First-principles data

Compound	Symmetry	Functional	Remark	Result
Sc2S2Se	R-3m	SG4	-	hole mass (harmonic mean over directions) 0.373 m_e
CaZnBr2	R-3m	r2SCAN+rVV10+SOC	-	hole mass (harmonic mean over directions) 1.399 m_e
Ca3GeO5	P-43m	TM	-	hole mass (harmonic mean over directions) 2.212 m_e
KSnBrI2	P21/m	r2SCAN+rVV10	-	hole mass (harmonic mean over directions) 0.898 m_e; shear modulus (Hill average) 8.83 GPa; Young's modulus (Hill average) 22.34 GPa; Poisson's ratio (Hill average) 0.265
Cs2SI4Br2	I4/mmm	DFT-PBEsol	doubtful: the gap is so narrow that the bands may be inverted	hole mass (harmonic mean over directions) 0.613 m_e
NaLiPbGeS4	I-4	DFT-r2SCAN	-	hole mass (harmonic mean over directions) 0.816 m_e; highest zone-centre vibration of the computed cell 398.3 cm⁻¹
YInSi2O7	C2	mBJ	doubtful	hole mass (harmonic mean over directions) 2.961 m_e
NaKPdC2	P3m1	DFT-r2SCAN	doubtful	hole mass (harmonic mean over directions) 0.772 m_e
Y2Se3	C2/c	DFT (LDA)	-	hole mass (harmonic mean over directions) 0.366 m_e
ZnCdAl2Ga2O8	C2/m	r2SCAN+D3(BJ)	doubtful	hole mass (harmonic mean over directions) 1.494 m_e
NaLaHf2O6	R3	DFT-PBEsol	doubtful	hole mass (harmonic mean over directions) 3.446 m_e
LiZn2GaSe4	I-42m	DFT-PBEsol	-	hole mass (harmonic mean over directions) 0.344 m_e; shear modulus (Hill average) 22.86 GPa; Young's modulus (Hill average) 59.73 GPa; elastic constant C11 70.25 GPa; elastic constant C12 39.78 GPa